Simulation summary

[r2SCAN+rVV10] Ruddlesden-Popper phase Sr3Ti2O7, (001) film at -2% biaxial strain, space group Ccce (remark: not checked against measurements): effective coordination number of Ti = 5.9, Δr_max(Ti) from the ideal site = 0.03 angstrom, Δr_max(O) from the ideal site = 0.12 angstrom
[LAK on r2SCAN geometries] a-InGaO (In:Ga = 1:5), O atom (bonded to 1 In and 2 Ga; 3.15 Å from the defect) at interstitial H (charge +1; as a hydroxyl; nearest metals In at 2.4 Å, Ga at 2.5 Å, In at 2.6 Å, Ga at 3.0 Å and Ga at 3.4 Å) (remark: such values missed their lab check; a learned potential made the glass): ¹⁷O quadrupolar coupling constant C_Q = -3.80 MHz